Computed values

Q: What does r²SCAN+rVV10 give for BaPdSe2 [Cmcm, no. 63]?
A: The phonon free energy F_ph(50 K) is 21 meV per atom, the phonon free energy F_ph(100 K) is 15 meV per atom, the phonon free energy F_ph(200 K) is -12 meV per atom, the phonon free energy F_ph(298 K) is -51 meV per atom, the phonon free energy F_ph(600 K) is -213 meV per atom and the phonon free energy F_ph(1000 K) is -487 meV per atom.

Q: What does r²SCAN+rVV10 and r²SCAN give for Ba2SiSe4 [P21/m]?
A: The hole polaron coupling constant (Froehlich alpha) is 3.15, the polaronic binding energy of a hole is 59 meV and the average ħω_LO is 17 meV.